Simulation summary

1. sodium beryllium phosphide NaBeP (P63/mmc, #194): r2SCAN volume 17 Å³ per atom
2. Y2SSeH2 (P-3m1), (11-20) surface, 3.8 Å film: r2SCAN ionisation energy 6.0 eV
3. CdZn7S6Se2 (P3m1, #156), neutral zinc-site vacancy (V_Zn) (site 4 of 7), 48 atoms per supercell: PBEsol (remark: doubtful: the moment doesn't fit the electron count, so bands are partly filled on this k-mesh) net magnetic moment of the simulation cell (spin only) 0.725 μB, maximum local spin moment 0.077 μB
4. Bi2Sb4Se9 (P-1, #2): rev-vdW-DF2 volume 28 Å³ per atom